First-principles data

crystal, system, functional, remark, quadrupole coupling C_Q of ¹⁷O [MHz], field-gradient asymmetry η
amorphous gallium-zinc oxide (1:5 Ga:Zn), "O atom (bonded to 1 Ga and 2 Zn; 3.62 Å from the defect) at interstitial H (charge -1; as a hydroxyl; nearest metals Zn at 2.3 Å, Zn at 2.4 Å, Zn at 2.6 Å, Ga at 2.6 Å and Zn at 2.6 Å)", r²SCAN, "such values missed their lab check; a learned potential made the glass; metals trap two of the electrons, and in HSE06 such forms are almost never as stable as charge +1; includes a lasting rearrangement of the glass; the sign means little, as η is near 1", -4.62, 0.98